{"formula": "α-cristobalite SiO₂(101) surface with 4.9 single silanol groups per nm²", "case": "band of the rock of CH2 bonded to C and O (mixed with the bend of OH bonded to C and Hf; skeletal bend at OH bonded to C and Hf; the 3rd highest in wavenumber of 3 such; one mode per cell) at the reacting site after the step O-HfCl3* + glycol → O-HfCl2(OCH2CH2OH)* + HCl (earlier: HfCl4 binds at O-H and loses Cl as HCl), 1.6 nm² supercell", "xc": "DFT (PBEsol)", "remark": "not checked against measurements; another conformer than in r2SCAN+rVV10; the product may have lower forms", "IR intensity per cell with the field normal to the surface [km/mol]": 0.2}